First-principles data

According to PBE0, monoclinic Ga₂In₂S₃Te (Cm, #8) has a computed bandgap of 2.20 eV.

According to MS-B86bl, tetragonal RhZr₂Mg (P4mm, #99) (uniaxial strain ε = +1% along [110]) has a computed bandgap of 0.00 eV.

According to DFT-LDA, monoclinic GaAlZn₂P₂O₂ (Pc, #7) has a computed bandgap of 1.01 eV.

At the GGA-PBEsol level, orthorhombic PbHfGe₂O₈ (Cmm2, #35) shows a computed bandgap of 0.81 eV.

At the r²SCAN level, tetragonal Cu₂Ag₄Sc₂B (I4/mmm, #139) (fixed Sc₂Rh₄Cu₂B cell) shows a computed bandgap of 0.00 eV.

According to r²SCAN, cubic ZnPbCs₂F₆ (Fm3̄m, #225) (fixed Rb₂PbZnF₆ cell) has a computed bandgap of 4.77 eV.

According to SOGGA, orthorhombic Au₂NaPSe₄ (I222, #23) (pressurized to 1.5 GPa) (remark: doubtful: the gap is so narrow that the bands may be crossed or inverted) has a computed bandgap of 0.14 eV.

At the HISS level, monoclinic CH₄ (C2/c, #15) (pressurized to 8 GPa) shows a computed bandgap of 10.69 eV.